First-principles data

HISS gives near-interface oxygen vacancy in a-SiO2/a-InGaZnO4 (distance to interface 2 = 2.2 Å, in a-InGaZnO4, nearest neighbors 1 × Ga, 2 × Zn) (remark: one site in one model; the glass itself may hold the carrier; the defect moves or rebonds away from this site; not converged with the cell's size; an unsure charge correction; a lower structure may be missing; the same calculation in HSE06 missed its lab check) a transition level above valence band of amorphous InGaZnO4 (+2/0) of 3.36 eV. HSE06 predicts that H_i near the a-Al2O3/a-InGaZnO4 interface (4.5 Å deep in the amorphous InGaZnO4 measured from interface #1, number of bonds: 1 to O for charge +1 e, 1 to Ga for charge -1 e) (remark: one site in one model; one charge is only metastable; the H stays a proton, with its electrons on the stack's own atoms; its depth differs with its charge; this method missed its lab check) has a transition level above valence band of amorphous InGaZnO4 (+1/0) of 4.22 eV, a transition level below conduction band of amorphous InGaZnO4 (+1/0) of -1.60 eV, a transition level above valence band of amorphous Al2O3 (+1/0) of 3.79 eV and a transition level below conduction band of amorphous Al2O3 (+1/0) of 1.65 eV.